DFT results

PBE predicts that V₂ScB₂O (Cmmm, no. 65) has a volume per atom of 10.0 Å³ per atom.
PBE predicts that SiAs2O4F2 (P1) has a crystal density of 2.46 g/cm3, an energy above the convex hull of competing phases of 21 meV atom⁻¹ and a cohesive energy E_c of 4.80 eV per atom.
r2SCAN predicts that osmium(IV) oxide (P2₁/c, no. 14) has a crystal density of 11.70 g/cm3, an energy above the convex hull of competing phases of 38 meV atom⁻¹, a cohesive energy E_c of 5.61 eV per atom and a density of states at the Fermi level of 0.62 per eV per atom. As measured, OsO2 (P42/mnm) has a cohesive energy of 5.47 eV per atom (heats of formation). As measured, OsO2 (rutile, P42/mnm) has a density of 11.4 g/cm³.
r2SCAN+rVV10 gives claudetite II (arsenious oxide) a ΔH_f of -1.29 eV per atom. In the lab, As2O3 (P21/c) shows a formation enthalpy of -312.8 kcal/mol for As4O6, or -1.356 eV/atom (monoclinic, 298 K).
r2SCAN+rVV10 predicts that MgLuLiSe₃ (R3m, no. 160) has a volume per atom of 23.2 Å³ per atom.
r2SCAN predicts that HfRbCsF₆ (Cc, no. 9) has a magnetic moment of 0.00 μ_B/atom.
r2SCANh gives AlWO4 (C2/m) a magnetic moment of 0.00 μ_B/atom.
r2SCAN+rVV10 predicts that V3O2F4 (C2) has a ΔH_f of -3.02 eV per atom.
r2SCAN gives LaMg3 (Fm-3m) a crystal density of 3.35 g/cm3, an energy above the convex hull of competing phases of -22 meV atom⁻¹, a cohesive energy E_c of 2.42 eV per atom and a density of states at the Fermi level of 0.50 per eV per atom.
r2SCAN gives Be₃H₄ClF (P1, no. 1) a ΔH_f of -0.89 eV per atom.
r2SCAN predicts that Ba5Bi2O9Cl2 (R-3m) has a calculated bandgap energy of 1.10 eV.
r2SCAN+rVV10 gives V₂CrMg₂O₆ (C2, no. 5) a ΔH_f of -2.67 eV per atom.
PBE predicts that AuTe₂I (Pmma, no. 51) has a ΔH_f of -0.11 eV per atom.
r2SCAN gives MgSc₄H₆ (I4/mmm, no. 139) a relative mass loss Δm/m_0 for the first H₂ release step of 1.92 %.
r2SCAN+U gives V₇O₁₅ (P1, no. 1) (remark: the magnetic order is undecided) a magnetic moment of 0.00 μ_B/atom.
r2SCAN+rVV10 predicts that Hg2TaBr6 (P-1) has a frequency of the lowest Γ-point optical mode of 21 cm^-1 and an ω_max(Γ) with LO–TO splitting of 247 cm^-1.